| formula | symmetry | theory | remark | result |
|---|---|---|---|---|
| Na3Cu(NO3)(P2O7)·3H2O | P21/m | HSE06 | - | calculated min. direct gap 4.51 eV |
| Mg$_2$Rh$_3$As | R$\bar{3}$m | r2SCAN | - | 4d-projected electron count per Rh site in the occupied bands 8.5; Rh 4d-band center vs. E$_F$ (occupied states) -2.38 eV; 4s-projected electron count per As site in the occupied bands 1.6; As 4s-band center vs. E$_F$ (occupied states) -12.40 eV; 4p-projected electron count per As site in the occupied bands 3.6; As 4p-band center vs. E$_F$ (occupied states) -4.98 eV |
| Mo3RhB3 | Cmcm | r2SCAN | - | average partial charge on molybdenum by Bader partitioning 0.83 e; average partial charge on rhodium by Bader partitioning -0.66 e; average partial charge on boron by Bader partitioning -0.61 e |
| SrRuZn$_3$ | C2/m | r2SCAN | - | 4d-projected electron count per Ru site in the occupied bands 8.2; Ru 4d-band center vs. E$_F$ (occupied states) -1.78 eV; 3d-projected electron count per Zn site in the occupied bands 10; Zn 3d-band center vs. E$_F$ (occupied states) -7.21 eV |
| AgNi$_2$AuO$_4$ | P$\bar{6}$m2 | r²SCAN+U | - | electronic DOS at the Fermi energy 0.44 per eV per atom |
| KEuCuH4 | P21/m | r2SCAN | - | E$_{hull}$ 0.0 meV/atom; cohesive energy of the solid 2.74 eV/atom; density ρ 3.95 g/cm³ |
| Y2Pd4CuGa3 | P-4m2 | r2SCAN | - | ρ × λ (worst axis) 23.5 ×10⁻¹⁶ Ω m² |
| HfTiCoRh | F$\bar{4}$3m | r2SCAN | - | average partial charge on hafnium by Bader partitioning 1.52 e; average partial charge on titanium by Bader partitioning 1.38 e; average partial charge on cobalt by Bader partitioning -0.95 e; average partial charge on rhodium by Bader partitioning -1.95 e |
| TiCrGaC | P63mc | r2SCAN | - | 3d-projected electron count per Ti site in the occupied bands 2.8; Ti 3d-band center vs. E$_F$ (occupied states) -2.72 eV; 3d-projected electron count per Cr site in the occupied bands 5.0; Cr 3d-band center vs. E$_F$ (occupied states) -2.58 eV; 4s-projected electron count per Ga site in the occupied bands 1.2; Ga 4s-band center vs. E$_F$ (occupied states) -6.36 eV |
| Sc3Pt4In4 | Immm | r2SCAN | - | ΔE$_f$ -0.9 eV/atom |
| LaNiCuGaSn | P4/nmm | r2SCAN | - | 3d-projected electron count per Cu site in the occupied bands 9.7; Cu 3d-band center vs. E$_F$ (occupied states) -3.15 eV; 4s-projected electron count per Ga site in the occupied bands 1.3; Ga 4s-band center vs. E$_F$ (occupied states) -6.41 eV; 4p-projected electron count per Ga site in the occupied bands 2.5; Ga 4p-band center vs. E$_F$ (occupied states) -2.25 eV |
| CaRh$_2$Sn$_4$ | Pnma | r2SCAN | - | Fermi-level DOS including spin-orbit effects 0.30 per eV per atom |
| BaEr4Si5O17 | P21/m | HSE06 | 4f levels left out | calculated bandgap energy 6.7 eV |
| Ni$_2$Rh$_4$IrPt | P4/mmm | r2SCAN | - | mean atomic volume 13 Å^3/atom |
| Ti$_2$PdZn | I4/mmm | r2SCAN | - | C$_{11}$ 151 GPa; C$_{12}$ 120 GPa; C$_{13}$ 120 GPa; C$_{33}$ 191 GPa; C$_{44}$ 79.4 GPa; C$_{66}$ 60.6 GPa |
| BaIrAuSb$_2$ | P4/nmm | r²SCAN+rVV10 | - | ρ × λ (worst axis) 29.7 ×10⁻¹⁶ Ω m² |